First-principles data

compound, space group, case, theory, remark, result
HfZrBi, Pnma, "(001) surface, 14.2 Å film", GGA-PBEsol, -, density of states N(E) averaged over approximately EF ± 0.2 eV 0.955 states/eV per atom
orthorhombic Ni2Ru3Mo (010) surface, "Amm2, #38", 4.0 Å slab, GGA-PBEsol, -, density of states N(E) averaged over approximately EF ± 0.2 eV 1.384 states/eV per atom; spin polarization P close to the Fermi level -3.02 %; maximum local spin moment 0.565 Bohr magnetons
tetragonal TaMgN2 (101) surface, "I41/amd, #141", 11.5 Å slab, HSEsol+SOC, -, density of states N(E) averaged over approximately EF ± 0.2 eV 0.186 states/eV per atom
orthorhombic Mo2WGe4Si2 (010) surface, "Fmm2, #42", 12.1 Å slab, r²SCAN, -, density of states N(E) averaged over approximately EF ± 0.2 eV 0.438 states/eV per atom
trigonal In3Sb2 (10-10) surface, "P-3m1, #164", 8.5 Å slab, r²SCAN, -, density of states N(E) averaged over approximately EF ± 0.2 eV 0.384 states/eV per atom
rhombohedral Al2Ag4Mg (0001) surface, "R-3m, #166", 20.8 Å slab, v2-sregTM, -, density of states N(E) averaged over approximately EF ± 0.2 eV 0.276 states/eV per atom
tetragonal Al4NiLa2Ge2 (100) surface, "I4/mmm, #139", 4.2 Å slab, r²SCAN+rVV10, -, density of states N(E) averaged over approximately EF ± 0.2 eV 0.558 states/eV per atom
tetragonal Co3Ir4Ru (110) surface, "P4/mmm, #123", 7.5 Å slab, r²SCAN, doubtful, density of states N(E) averaged over approximately EF ± 0.2 eV 0.985 states/eV per atom; spin polarization P close to the Fermi level -37.60 %; maximum local spin moment 2.192 Bohr magnetons